Simulation summary

We ran LAK on r2SCAN geometries on an O vacancy (charge +1; the missing O was bonded to 3 In and 1 Ga; nearest metals Ga at 1.8 Å, In at 2.3 Å, In at 2.6 Å, In at 2.7 Å and In at 3.7 Å) in a-In–Ga–Zn–O with cation ratio In:Ga:Zn = 3:2:1 (remark: not checked against measurements; a learned potential made the glass; this form is never the stable one in HSE06) and found that its standard deviation of the complete electron paramagnetic resonance line shape from hyperfine coupling to indium, gallium and hydrogen nuclei is 91.4 mT, its standard deviation of the full EPR spectrum due to In, Ga and H hyperfine splittings excluding the largest-contributing nucleus is 51.4 mT and its spin participation ratio (as a fraction of a cell of about 170 atoms) is 0.044.